Calculated properties

Ho₅Rh₃ [P6₃/mcm, No. 193] | r2SCAN | reflectance (450 nm): 50 % | reflectance (550 nm): 52 % | reflectance (633 nm): 55 % | reflectance (650 nm): 56 %
Ba₂GePd₂ [Fdd2, No. 43] | r2SCAN | reflectance (450 nm): 42 % | reflectance (550 nm): 47 % | reflectance (633 nm): 57 % | reflectance (650 nm): 57 %
TaTiW₃ [Cm, No. 8] | r2SCAN | reflectance (450 nm): 52 % | reflectance (550 nm): 55 % | reflectance (633 nm): 57 % | reflectance (650 nm): 58 %
NbV3W2 [Cmmm] | r2SCAN | reflectance (450 nm): 56 % | reflectance (550 nm): 57 % | reflectance (633 nm): 56 % | reflectance (650 nm): 55 %
Ag₄Ge₂Sc₃ [P6̄2m, No. 189] | r2SCAN | reflectance (450 nm): 51 % | reflectance (550 nm): 54 % | reflectance (633 nm): 49 % | reflectance (650 nm): 49 %
Ag₅La₆Ru [Cmmm, No. 65] | r2SCAN | reflectance (450 nm): 48 % | reflectance (550 nm): 58 % | reflectance (633 nm): 51 % | reflectance (650 nm): 51 %
CrMn₃Te₄ [P3̄m1, No. 164] | r2SCAN | reflectance (450 nm): 39 % | reflectance (550 nm): 37 % | reflectance (633 nm): 37 % | reflectance (650 nm): 37 %
Ba3Au3Zn2 [Cmcm] | r2SCAN | reflectance (450 nm): 53 % | reflectance (550 nm): 60 % | reflectance (633 nm): 62 % | reflectance (650 nm): 62 %